Computed values

compound  space group  functional  remark  energy relative to the composition-weighted average of Al₅P₂As₃ and Ga₅P₂As₃ in their Imm2 forms [meV atom⁻¹]
Al2Ga3P2As3  Cm  mBEEF  doubtful: it includes the strain energy of another functional's geometry  0.517